Computed values

| Formula | System | Theory | Remark | d_TS(Ru-N), breaking bond [angstrom] | Imaginary frequency of the transition state (magnitude, rigid slab) [cm⁻¹] | net QTAIM charge on the adsorbate in the transition state [e] | ZPE correction to the forward barrier [eV] |
|---|---|---|---|---|---|---|---|
| reaction Ru(Me-amd)2(CO)2* → Ru(Me-amd)(CO)2* + Me-amd* on Ru(10-15) precovered with 5.9 Al per nm² | 1.69 nm² cell, Me-amd: N,N'-dimethylacetamidinate | rev-vdW-DF2 | DFT didn't follow the whole path | 2.64 | 100 | -2.21 | -0.02 |